Calculations on AgMn$_{2}$AlTe$_{4}$ [I$\bar{4}$2m, tetragonal] with the RPA on the spins' coupling (on r2SCAN+U's orbitals) yield an energy of antiparallel relative to parallel spins in the random phase approximation of -32 meV per magnetic atom and a RPA superexchange coupling across one anion of -7.9 meV. Calculations on FeWCl5 [Ama2] with the RPA on the spins' coupling (on r2SCAN+U's orbitals) yield an energy of antiparallel relative to parallel spins in the random phase approximation of -217 meV per magnetic atom. With the RPA on the spins' coupling (on r2SCAN+U's orbitals), we obtain for CrMoO$_{3}$ [R$\bar{3}$, rhombohedral] an energy of antiparallel relative to parallel spins in the random phase approximation of -298 meV per magnetic atom. With the RPA on the spins' coupling (on r2SCAN+U's orbitals), we obtain for Co3MnO4 [Pmn21] an energy of antiparallel relative to parallel spins in the random phase approximation of -89 meV per magnetic atom and a RPA superexchange coupling across one anion of -14.9 meV. Calculations on spessartine (Mn$_{3}$Al$_{2}$Si$_{3}$O$_{12}$) with the RPA on the spins' coupling (on r2SCAN+U's orbitals) (remark: too small to rank the orders) yield an energy of antiparallel relative to parallel spins in the random phase approximation of -3 meV per magnetic atom. Calculations on Sm$_{2}$CuO$_{4}$ [Cmce, orthorhombic] with the RPA on the spins' coupling (on r2SCAN+U's orbitals) yield an energy of antiparallel relative to parallel spins in the random phase approximation of -215 meV per magnetic atom and a RPA superexchange coupling across one anion of -53.7 meV. With the RPA on the spins' coupling (on r2SCAN+U's orbitals), we obtain for B-site ordered inverse spinel NiFe$_{2}$O$_{4}$ [P4$_{1}$22, tetragonal] an energy of antiparallel relative to parallel spins in the random phase approximation of -205 meV per magnetic atom. Calculations on Al$_{4}$Mo$_{6}$O$_{15}$ [R$\bar{3}$c, rhombohedral] with the RPA on the spins' coupling (on r2SCAN+U's orbitals) yield an energy of antiparallel relative to parallel spins in the random phase approximation of -793 meV per magnetic atom.